Simulation summary

| Crystal | Space group | Case | Method | Remark | Result |
|---|---|---|---|---|---|
| CsK2ScP2O8 | P-3m1 | (10-10) slab, terminated by K (out of KPO), with O, PO (out of KPO) and 2 O beneath | DFT-r2SCAN | - | filled surface-state level above Ev 0.43 eV; tensile surface stress τ averaged over in-plane directions 0.9 N/m |
| IrNiF6 | P-31c | (10-12) slab, terminated by 2 F, with 2 F beneath | DFT-r2SCAN | - | filled surface-state level above Ev 0.16 eV; energy separation of unfilled surface states below the conduction-band bottom 0.11 eV; tensile surface stress τ averaged over in-plane directions 0.5 N/m |
| Zn2MgS3 | Cmc2_1 | (010) slab, Zn2MgS3-terminated, with Zn2MgS3 beneath | DFT-r2SCAN | - | filled surface-state level above Ev 0.12 eV; tensile surface stress τ averaged over in-plane directions 0.0 N/m |
| Hf7Ca2O16 | R-3 | (0001) slab, terminated by 3 O, with 3 Hf beneath | DFT-r2SCAN | - | filled surface-state level above Ev 0.24 eV; tensile surface stress τ averaged over in-plane directions 5.7 N/m |
| AlBa2SbO6 | Fm-3m | (111) slab, terminated by a half layer of Al, with BaO3 beneath | DFT-r2SCAN | - | filled surface-state level above Ev 0.51 eV; tensile surface stress τ averaged over in-plane directions -2.4 N/m |
| Al(OH)2I·2H2O | C2/c | (100) slab, terminated by a half layer of H, with H beneath | r²SCAN+rVV10 | - | filled surface-state level above Ev 0.26 eV; energy separation of unfilled surface states below the conduction-band bottom 0.14 eV; tensile surface stress τ averaged over in-plane directions 0.1 N/m |
| SnBaS3 | Pnma | (011) slab, S-terminated, with Sn beneath | r²SCAN+rVV10 | - | filled surface-state level above Ev 0.22 eV; tensile surface stress τ averaged over in-plane directions 0.5 N/m |
| HgMg3S4 | P-43m | (210) slab, terminated by a half layer of Mg, with S beneath | DFT-r2SCAN | - | filled surface-state level above Ev 0.45 eV; tensile surface stress τ averaged over in-plane directions 0.4 N/m |
| SrGe2B2O8 | Pnma | (101) slab, terminated by 2 O, with Sr beneath | DFT-r2SCAN | - | filled surface-state level above Ev 0.58 eV; tensile surface stress τ averaged over in-plane directions -0.2 N/m |
| V2Te2O9 | Fdd2 | (110) surface, ending in O over O, O, Te, VO, TeO, VO3 and 2 O | DFT-r2SCAN | - | filled surface-state level above Ev 0.64 eV; tensile surface stress τ averaged over in-plane directions 0.3 N/m |
| GaInN2 | I-42d | (001) slab, terminated by a half layer of N, with InGa beneath | DFT-r2SCAN | - | filled surface-state level above Ev 0.30 eV; energy separation of unfilled surface states below the conduction-band bottom 0.17 eV; tensile surface stress τ averaged over in-plane directions 2.3 N/m |
| C3H5LiO4 | P2_1/c | (010) slab, H-terminated, with O beneath | r²SCAN+rVV10 | - | filled surface-state level above Ev 0.44 eV; tensile surface stress τ averaged over in-plane directions -0.2 N/m |
| AgLaO2 | P6_3/mmc | (11-20) slab, AgLaO2-terminated, with AgLaO2 beneath | DFT-r2SCAN | - | filled surface-state level above Ev 0.49 eV; tensile surface stress τ averaged over in-plane directions -0.4 N/m |
| Ho2ZnS4 | Pnma | (100) surface, ending in Ho over 2 S | DFT-r2SCAN | 4f levels left out | filled surface-state level above Ev 0.34 eV; tensile surface stress τ averaged over in-plane directions -2.6 N/m |
| Cs2PdBi2 | Cmcm | (130) surface, ending in Cs over half a plane of Bi and Cs | r²SCAN+rVV10 | - | filled surface-state level above Ev 0.11 eV; tensile surface stress τ averaged over in-plane directions 0.2 N/m |
| orthorhombic silver aluminum oxide | - | (010) slab, O-terminated, with AgAl beneath | DFT-r2SCAN | - | filled surface-state level above Ev 0.41 eV; tensile surface stress τ averaged over in-plane directions -0.2 N/m |
| AlY3O6 | Cmc2_1 | (010) slab, terminated by 2 O, with O beneath | DFT-r2SCAN | - | filled surface-state level above Ev 0.72 eV; energy separation of unfilled surface states below the conduction-band bottom 1.21 eV; tensile surface stress τ averaged over in-plane directions 0.9 N/m |
| Ba3Se4I2 | C2/c | (001) slab, terminated by a half layer of Se, with I beneath | r²SCAN+rVV10 | - | filled surface-state level above Ev 0.33 eV; tensile surface stress τ averaged over in-plane directions 0.6 N/m |
| Ni3O4 | Cmmm | (201) slab, O-terminated, with Ni3O2 beneath | r²SCAN+U | - | filled surface-state level above Ev 0.34 eV; energy separation of unfilled surface states below the conduction-band bottom 0.51 eV; tensile surface stress τ averaged over in-plane directions 2.0 N/m |
| rhombohedral BaTiO3 | R3m | (11-20) surface, ending in half a plane of O over BaTiO | DFT-r2SCAN | - | filled surface-state level above Ev 0.21 eV; tensile surface stress τ averaged over in-plane directions 0.1 N/m |
| Mg2Ge3O8 | C2/m | (100) surface, ending in Mg over 4 O | DFT-r2SCAN | - | filled surface-state level above Ev 0.12 eV; tensile surface stress τ averaged over in-plane directions -2.4 N/m |
| Ba3Cr2O8 (barium chromate(V)) | C2 | (001) slab, Ba-terminated, with 3 O beneath | r²SCAN+U | - | filled surface-state level above Ev 0.28 eV; tensile surface stress τ averaged over in-plane directions 0.6 N/m |
| V3Sc2O8 | P-1 | (001) slab, Sc-terminated, with 2 O beneath | r²SCAN+U | - | filled surface-state level above Ev 0.16 eV; energy separation of unfilled surface states below the conduction-band bottom 0.25 eV; tensile surface stress τ averaged over in-plane directions -2.4 N/m |
| RbTbS2 | R-3m | (10-11) surface, ending in half a plane of Rb over S | r²SCAN+rVV10 | 4f levels left out | filled surface-state level above Ev 0.14 eV; tensile surface stress τ averaged over in-plane directions 0.4 N/m |